First-principles data

TASK on r2SCAN+rVV10 geometries gives a shorted capacitor of polar (Pca21) HfO2 (001) between Ti-ended TiN(111) electrodes (8 cation planes thick, rock-salt TiN strained to fit the film, abrupt single-domain model, polarization counted from cubic fluorite, with 1/2 O added and 1/2 H added for each outermost cation at its top interface) (remark: not checked against measurements; such voltages were far off in lab checks, mostly with the wrong sign) a built-in potential at zero displacement field (top minus bottom electron barrier) of -0.08 V.

r²SCAN gives a nearest-neighbor V_Si–F_C pair in 4H-SiC (4H, q = -3, Si site (4 × C at 1.88–1.89 Å) + C site (4 × Si at 1.88–1.90 Å)) (remark: such values missed their lab check; the frozen core may make Si's shifts 10 to 20% too large) an initial-state Si 2p core-level shift ΔEB with respect to the perfect crystal for the atom at 2.4 Å from the defect centre of -0.39 eV, an initial-state Si 2p core-level shift ΔEB with respect to the perfect crystal for the atom at 2.6 Å from the defect centre of -0.78 eV, an initial-state Si 2p core-level shift ΔEB with respect to the perfect crystal for the atom at 2.7 Å from the defect centre of -0.93 eV, an initial-state Si 2p core-level shift ΔEB with respect to the perfect crystal for the atom at 2.8 Å from the defect centre of -1.52 eV, an initial-state Si 2p core-level shift ΔEB with respect to the perfect crystal for the atom at 2.9 Å from the defect centre of -1.44 eV and a silicon 2p initial-state core-level shift (CLS) in binding energy with respect to the pristine crystal, for the one atom with the lower value among 2 inequivalent types 3.1 Å from the center of the defect of -1.59 eV.